## GdY7O12 [I212121]
DFT (r2SCAN) results
O 2p orbital occupancy per atom: 4.9
barycentre of the filled part of the O 2p band referenced to the valence band edge E_v: -1.49 eV

## AlInPd4La2 [P-3m1]
DFT (r2SCAN) results
electric field gradient V_zz at La: -8.81 ×10²¹ V/m²
EFG asymmetry parameter η at the La site: 0.00
absolute value of eQV_zz/h at the lanthanum nucleus: 43.9 MHz
highest La NQR frequency: 9.40 MHz
electric field gradient V_zz at In: 17.9 ×10²¹ V/m²
EFG asymmetry parameter η at the In site: 0.00

## In4PtPd15 [P4/mmm]
DFT (r2SCAN) results
formation energy from the elements: -0.39 eV atom⁻¹

## GaZnKCl4 [P2_1/m]
r2SCAN+rVV10 results
convex hull distance ΔE_hull: 83 meV per atom
crystal binding energy relative to isolated atoms: 3.05 eV atom⁻¹
volumetric mass density: 2.84 g/cm^3

## Bi2AgO4 [P4/ncc]
DFT (r2SCAN) results
electric field gradient V_zz at Ag: 10.1 ×10²¹ V/m²
EFG asymmetry parameter η at the Ag site: 0.00
electric field gradient V_zz at Bi: -60.8 ×10²¹ V/m²
EFG asymmetry parameter η at the Bi site: 0.47
absolute value of eQV_zz/h at the bismuth nucleus: 620 MHz
highest Bi NQR frequency: 102 MHz

## C8H8NO9Pr [P-1]
r2SCAN+rVV10 results
C 2p orbital occupancy per atom: 2.4
barycentre of the filled part of the C 2p band referenced to the valence band edge E_v: -5.63 eV
O 2p orbital occupancy per atom: 4.7
barycentre of the filled part of the O 2p band referenced to the valence band edge E_v: -3.65 eV

## NpFrBr6 [R-3m]
r2SCAN+rVV10 results
cell volume per atom: 37.5 Å3/atom

## Fe2TlCsI8 [P-3]
r2SCAN+U+rVV10 results
convex hull distance ΔE_hull: 58 meV per atom
volumetric mass density: 4.64 g/cm^3
SOC-corrected formation energy: -0.578 eV atom⁻¹